Cu7AgP8N16(101) (space group No. 82) by DFT-r2SCAN (remark: may be polar) → γ_surf 1.61 J/m2
SnPbS2(001) (space group No. 26) by r2SCAN+rVV10 → γ_surf 0.33 J/m2
SnPb3Ni4(103) (space group No. 59), spin polarization neglected by DFT-r2SCAN → γ_surf 1.02 J/m2
Mo3W5(118) (space group No. 123) by DFT-r2SCAN → γ_surf 3.49 J/m2
GaCdAgTe3(110) (space group No. 122) by DFT-r2SCAN → γ_surf 0.27 J/m2
V2Ta2C3(0001) (space group No. 166) by DFT-r2SCAN → γ_surf 2.26 J/m2
Cd3HgTe4(103) (space group No. 121) by DFT-r2SCAN → γ_surf 0.34 J/m2
Al4Ag4Sc3(107) (space group No. 71) by DFT (LDA) → γ_surf 1.35 J/m2
V3Si2(211) (space group No. 127) by DFT-PBEsol → γ_surf 2.26 J/m2
Pt3Ge (space group I4/mcm), (301) surface by DFT-r2SCAN → γ_surf 1.48 J/m2
Ta2Ca4O9(0001) (space group No. 165) by DFT-r2SCAN → γ_surf 0.86 J/m2
SnCd7Hg8O16(010) (space group No. 12) by DFT-r2SCAN → γ_surf 0.57 J/m2